DFT results

anatase TiO2 with 6 Zr for Ti in 8 formula units, one quasi-random cell, stress-free, space group P-1, the ideal anatase cell's axes a ≤ b
functional: PBEsol on r2SCAN+rVV10 geometries
remark: not checked against measurements
average Born effective charge of O along the a axis: -2.86 e
mean oxygen dynamical effective charge along the b axis: -2.87 e
mean Born effective charge Z*_cc of O: -2.59 e

α-cristobalite SiO₂(101) with single silanols (one OH per surface Si) at 4.9 per nm², reaction O-SiMe3* + MgCp2 → O-Mg(C5H5)* + Si(C5H5)Me3 (inhibitor's displacement; following O-H* + SiMe3(NMe2) → O-SiMe3* + HNMe2; the grafted Si is bonded to one O of the surface), surface supercell of 1.63 nm²
functional: r2SCAN+rVV10
net Bader charge of the reacting O atom at the saddle point: -1.67 e
net Bader charge of the reacting Si atom at the saddle point: 2.83 e
net Bader charge of the reacting Mg atom at the saddle point: 1.74 e
net Bader charge of the reacting C atom at the saddle point: -0.36 e

reaction of the OH⁻ anion with SiHF₂–GeH₃ (model compound for SiGe) that cleaves the Si–Ge linkage in water, plus 3 explicit H2O, etchant conc. 1 M, proceeding associatively
functional: PBE0-D3(BJ)/SMD//B3LYP-D4
remark: this method missed its lab check; rough, as its top isn't a saddle; ωB97M-V's barriers for Ge and SiGe are far above those from measured etch rates
activation free energy at 25 °C (largest rise from the reactants or any earlier minimum): 41.9 kJ/mol
log10 of the Eyring rate constant per bond (s⁻¹) at 25 °C and 1 M etchant: 5.4

reactant complex of the gas-phase ligand exchange Ru(CH3)Cp(CO)2 + AlH3 → RuH(CH3)(CO)2 + AlH2Cp, spin multiplicity 1
functional: ωB97X-D3(BJ)
interatomic distance R(Ru-C) for the bond cleaved during the reaction: 2.22 angstrom
Mayer bond order for the ruthenium–carbon bond that undergoes cleavage in the reaction: 2.06
interatomic distance R(Al-H) for the bond cleaved during the reaction: 1.60 angstrom
Mayer bond order for the aluminum–hydrogen bond that undergoes cleavage in the reaction: 0.94
Ru–H distance (bond formed in the reaction): 3.45 angstrom
MBO of the Ru–H bond that forms in the reaction: 0.00

dissociative electron capture by gaseous SnH(OH)₂ to give Sn(OH)₂⁻ and atomic hydrogen
functional: CCSD(T)//ωB97X-D3(BJ)
remark: not checked against measurements
0 K thermochemical threshold energy: 0.34 eV

bare Rh(111) surface, reaction MoO2Cl2 → MoO2Cl* + Cl* (dissociative adsorption), surface supercell of 0.99 nm²
functional: rev-vdW-DF2//r2SCAN+rVV10
remark: not checked against measurements; its electronic state is in doubt; r2SCAN+rVV10's magnetism here may be an artefact
energy of the product relative to the separated reactants: -2.54 eV
energy of the product at the best site found, relative to the separated reactants: -2.66 eV

the aqueous cleavage of the Si-N bond of Si(OSiH3)(NH2)2-NHSiH3 (a cluster model of silicon oxynitride) by HF2⁻, 3 further explicit waters, etchant at 1 mol/L, associative path
functional: LC-ωPBE-D3(BJ)/SMD//B3LYP-D4
remark: this method missed its lab check; in ωB97M-V/SMD it lies below a neighboring minimum, so is no barrier from that side
TS2 free energy referenced to the free reactants (H-transfer step, T = 25 °C): 44.4 kJ/mol
free energy of the third activated complex (H transfer) relative to the sum of the individual reactant free energies at 25 °C: 46.7 kJ/mol

Ir(111)-(2×2)-O (θ = 1/4, fcc sites), O atom (bonded to C) of intact adsorbed COS, adsorbate coverage of 0.98 per nm²
functional: RPBE ΔSCF on r2SCAN+rVV10 geometries
remark: its lab check passed, but had no case like this; at best metastable, as a reacted form is lower
BE(O 1s) relative to the Fermi edge with single-line experimental calibration: 530.23 eV

MoCl₅* + SiCl₃* → MoCl₄* + SiCl₄* step on the (110) surface of Mo₃Si with Si termination
functional: rev-vdW-DF2
d_TS(Mo-Cl), breaking bond: 3.06 angstrom
Cl···Si distance in the TS geometry (bond making): 3.07 angstrom
transition-state imaginary-mode wavenumber with immobile slab atoms, sign dropped: 107 1/cm
net Bader charge on the adsorbate in the activated complex: -1.95 e
ΔE_ZPE‡ for the forward reaction: -0.01 eV

CoSi in P213, free-standing 2.41 nm thick (100) film, 44 atomic layers, both faces Co/Si-terminated and cut 0.87 Å above the next Co/Si layer
functional: PBEsol on rescaled r2SCAN geometries
remark: not checked against measurements
excess energy with respect to bulk at 0 K: 0.125 eV atom⁻¹
effective surface energy γ_eff at 0 K (excess energy per nominal area): 2.30 J m⁻²

beta-silicon nitride in P6₃/m, interstitial Fe atom, charge -2, spin 1, about Cs symmetry, nucleus: Si with 4 N at 1.71 to 1.79 Å and 1 Fe at 2.35 Å, 2.35 Å from the atom with the most spin
functional: r2SCAN on HSE06 geometries
site spin magnetisation (Voronoi-cell integration): -0.015 electrons

adsorbed CH₃C(CH₂)(CH₃)N on Mo(321)
functional: rev-vdW-DF2
net Bader charge of the adsorbate: -1.36 e
Δφ on adsorption at 1.11 nm² per adsorbate: -0.38 eV
harmonic ν_max of the adsorbate: 2995 1/cm

wurtzite AlN in P63mc, B on Al's site next to a vacancy of Al, charge 0, spin 3/2, about C1 symmetry
functional: r2SCAN on HSE06 geometries
total spin-up minus spin-down population of the Al atoms: 0.01 electrons
total spin-up minus spin-down population of the B atoms: -0.01 electrons
total spin-up minus spin-down population of the N atoms: 3.00 electrons

low-density a-InGaZnO₄ (ρ = 4.75 g/cm³), Ga atom (with a share of the trapped electrons; neighbours O at 1.88, 1.89 and 2.04 Å; nearest metal Zn at 2.87 Å; 1.6 Å from the defect) at an O vacancy (charge 0; the missing O was bonded to 1 In, 2 Ga and 1 Zn; nearest metals Ga at 1.6 Å, In at 2.1 Å, Ga at 2.2 Å, Zn at 2.5 Å and Ga at 2.9 Å)
functional: HSE06 on r2SCAN geometries
remark: such values missed their lab check; a learned potential made the glass; the sign means little, as η is near 1
⁷¹Ga quadrupole coupling constant (C_Q): 24.0 MHz
electric field gradient asymmetry parameter: 0.99

the aqueous cleavage of the Si-N bond of Si(NH2)2-NH in the ring Si(NH2)2NH(SiH2NH) (a cluster model of silicon nitride) by OH⁻, 3 further explicit waters, etchant at 1 mol/L, associative path
functional: DLPNO-CCSD(T)/CBS//B3LYP-D4 plus ωB97M-V/SMD solvation
remark: this method missed its lab check; ωB97M-V's Si-N barriers are far below those from measured etch rates
activation free energy at 25 °C (largest rise from the reactants or any earlier minimum): 60.0 kJ/mol
log10 of the Eyring rate constant per bond (s⁻¹) at 25 °C and 1 M etchant: 2.3

cubic GaN (gallium(III) nitride) in F4̄3m, three-layer twin on (111), two-interface total
functional: PBEsol on r2SCAN geometries
remark: not checked against measurements
fault energy per unit area: -47.7 mJ/m²

elementary step NH* → H* + N* on NH/Ru(0001) (9.8 NH nm⁻² preadsorbed), A = 1.02 nm²
functional: optB88-vdW//rev-vdW-DF2
remark: the same calculation in rev-vdW-DF2 missed its lab check on clean surfaces' barriers; the layer rearranges into a higher form than its reference, and a lower one may exist
forward barrier E_a,fwd, referenced to the adsorbed reactant: 1.19 eV
E_TS − E(separately adsorbed products): 0.78 eV
E_TS(covered) − E_TS(clean), both relative to the gas phase: 1.21 eV

monoclinic Al₇BN₈ in Cm, interstitial H atom, atomically ordered alloy
functional: r2SCAN with HSE06 band edges
remark: a lower state may be missing; the host's gap may be too narrow
(1-/1+) thermodynamic transition level above the valence band edge: 3.53 eV
(1-/1+) thermodynamic transition level below the conduction band edge: 1.56 eV

TaBr₅* + SiCl₃* → TaBr₄* + SiBrCl₃* step on the (101̄2) surface of TaSi₂ with Si termination
functional: r2SCAN+rVV10//rev-vdW-DF2
remark: this method puts whole depositions too far uphill
ΔE of reaction with adsorbates at infinite separation: 0.28 eV

CH3CHCHC adsorbed on Co(0001)
functional: r2SCAN+rVV10//rev-vdW-DF2
remark: the same calculation in rev-vdW-DF2 missed its lab check
E_f (vs. CH₄(g), H₂(g)): 4.13 eV

Mo native oxide, modeled as a-MoO₃ with 4.1 OH/nm², reaction Ru(tmm)(CO)3 → Ru(tmm)(CO)2* + CO (Ru(tmm)(CO)3 = tricarbonyl(trimethylenemethane)ruthenium) at a full inhibitor layer of acetic acid (bound by AcOH + OH* → C2H3O2* + H2O; 4.1 per nm²), supercell area of 1.46 nm²
functional: optB88-vdW//r2SCAN+rVV10
remark: not checked against measurements; a structure isn't fully relaxed; one patch of a glass that a learned potential made; the reference layer relaxed to a lower form
ΔE_r for forming the adsorbed products from the non-interacting reactants: 0.30 eV
energy of the separated products relative to the separated reactants: 0.52 eV

bare Cu(111), C atom (bonded to 4 C) of intact adsorbed tBuCOOH, coverage 1.14 per nm²
functional: RPBE ΔSCF on r2SCAN+rVV10 geometries
remark: not checked against measurements; the hole is probably overscreened in this small cell; a charge-transfer final state, so the main line may lie higher
core-level C 1s binding-energy shift (relative to C bonded to 4 C in gaseous tBuCOOH, after adding the adsorbate-free surface's work function): -0.58 eV

bixbyite indium sesquioxide in Ia3̄, Ti-on-In substitution, indium site of C2 point symmetry, charge q = +1, scattering from mobile carriers omitted, [defect] = 1 × 10²⁶ m⁻³
functional: PBEsol (partly with r2SCAN force constants) + T-matrix and Boltzmann transport
remark: the same calculation in r2SCAN missed its lab check on dopants that give free carriers; the defect's scattering is probably a little low
reduction in lattice thermal conductivity at 300 K: 6.2 %
defect contribution to the thermal resistivity at 300 K: 5.1 m K/kW

charge-compensated Ga/Sc co-doped polar orthorhombic Hf₀.₅Zr₀.₅O₂ (Pca2_1) with Ga on 6.25% and Sc on 6.25% of cation sites and vacancies on 3.12% of O sites, relaxed lattice parameters and positions (zero stress), one Hf₁₄Zr₁₄Ga₂Sc₂O₆₂ SQS, no configurational averaging
functional: r2SCAN+rVV10
remark: a more distorted form of the stress-free polar phase is lower
average low-frequency dielectric constant at constant strain: 24.0
ε_a at fixed strain (static, long axis): 19.9
ε_22(0), electronic plus ionic, at fixed strain: 23.8
static dielectric tensor component ε_33 at fixed strain, with 3 along the polar axis c: 28.2

bare 4H-SiC(11-20), surface C atom (bonded to 3 Si; level with the surface's top heavy atom; one of 8 alike)
functional: r2SCAN+rVV10
smallest bond length d(C–Si): 1.76 angstrom
longest C–Si bond: 1.86 angstrom

freestanding (100)-oriented ZrO₂ thin film 6 cation layers thick, cut from the ferroelectric orthorhombic Pca2_1 phase, uncapped slab with 2×1 periodicity, polar axis ∥ c
functional: r2SCAN+rVV10
remark: the same calculation in HSE06 missed its lab check; the k-mesh can miss a band edge
ionization energy from the bulk VBM averaged over both surfaces: 7.78 eV

reaction cyclo[CH(SiCl2)CHCHCHCH]* → cyclo[CH(SiCl)CHCHCHCH]* + Cl* on Si-terminated TiSi(210) (axes b < c < a)
functional: optB88-vdW//rev-vdW-DF2
remark: not checked against measurements
ΔE of reaction with adsorbates at infinite separation: -0.10 eV

polar orthorhombic ZrO₂ with Ce substituting for 6.25% of the cations, biaxially strained (-1%) (001) film, single Zr₃₀Ce₂O₆₄ SQS, coherent polarization reversal through the tetragonal structure
functional: HSE06 on r2SCAN+rVV10 geometries
remark: not checked against measurements
energy barrier to polarisation reversal, ΔE_b: 32.6 meV per formula unit

Lu,Ta-codoped polar orthorhombic Hf₀.₅Zr₀.₅O₂ (Pca2₁) with 6.25% Lu and 6.25% Ta on the cation sites, relaxed lattice parameters and positions (zero stress), one Hf₁₄Zr₁₄Lu₂Ta₂O₆₄ SQS, no configurational averaging
functional: DFT-HSE06
remark: not checked against measurements
theoretical E_gap (counting any defect levels): 5.36 eV

amorphous In-Ga-Zn oxide (In:Ga:Zn = 4:2:3), In atom (with a share of the trapped electrons; neighbours O at 2.13, 2.14, 2.14 and 2.32 Å; nearest metal Ga at 2.61 Å; 4.18 Å from the defect) at interstitial H (charge -1; as a hydroxyl; nearest metals Zn at 2.3 Å, Ga at 2.3 Å, Zn at 2.6 Å, Zn at 2.7 Å and In at 2.7 Å)
functional: LAK ΔSCF on r2SCAN geometries
remark: not checked against measurements; a learned potential made the glass; metals trap two of the electrons, and in HSE06 such forms are almost never as stable as charge +1; without the cell's charged background, about 0.2 eV higher per unit of positive charge
XPS chemical shift ΔE_b of the In 3d level relative to its mean in the defect-free film: -0.49 eV

amorphous In-Zn-O with In:Zn = 5:1, O atom (bonded to 3 In; 2.92 Å from the defect) (the lower in coupling of 2 such) at interstitial H (charge -1; as H on metal; nearest metals In at 1.8 Å, In at 2.6 Å, In at 2.7 Å, In at 3.0 Å and In at 3.1 Å)
functional: HSE06 on r2SCAN geometries
remark: such values missed their lab check; a learned potential made the glass; usually not the lowest form at this charge
¹⁷O NMR quadrupolar coupling parameter C_Q: -4.57 MHz

wurtzite zinc(II) oxide in P6₃mc, Ti-on-Zn substitution
functional: DFT-HSE06
d_min(Ti–O), q = +2: 1.82 angstrom
magnitude of the Ti displacement from its lattice site for defect charge +2: 0.01 angstrom